## gaseous NbCl4(SMe), name: tetrachloro(methanethiolato)niobium
ωB97X-D3(BJ) results
shortest Nb–Cl bond length (central atom to ligand): 2.264 Å
longest centre–ligand distance r_max(Nb–Cl): 2.302 Å
Nb–S interatomic distance: 2.327 Å
smallest Cl–Nb–Cl bond angle: 92 degrees
∠(Cl–Nb–Cl)_max: 170 degrees
smallest angle between Nb–Cl and Nb–S bonds at the same Nb atom: 81 degrees

## gaseous NbCl3
PBE0-D3(BJ) results
shortest centre–ligand Nb–Cl bond length: 2.264 Å
longest center-to-ligand Nb-Cl distance: 2.283 Å
intrinsic atomic orbital partial charge on the central niobium: 1.02 e
Bader partial charge on the Nb centre: 1.74 e

## gaseous NbCl4(OMe)
PBE0-D3(BJ) results
shortest centre–ligand Nb–Cl bond length: 2.275 Å
longest center-to-ligand Nb-Cl distance: 2.330 Å
Nb-L bond length (L bound through O): 1.835 Å
intrinsic atomic orbital partial charge on the central niobium: 1.38 e
Bader partial charge on the Nb centre: 2.52 e

## gaseous NbCl5(CO)⁻, doublet, anion of: carbonylpentachloroniobium
ωB97X-D3(BJ) results
shortest Nb–Cl bond length (central atom to ligand): 2.341 Å
longest centre–ligand distance r_max(Nb–Cl): 2.408 Å
Nb–C interatomic distance: 2.287 Å
smallest angle between Nb–C and Nb–Cl bonds at the same Nb atom: 77 degrees
largest C–Nb–Cl bond angle: 180 degrees
smallest Cl–Nb–Cl bond angle: 89 degrees